Calculated properties

Hg4TeSe3 [#215] was studied in r2SCAN meta-GGA (remark: without LO-TO splitting), where its highest optical phonon frequency at Γ equals 158 cm^-1.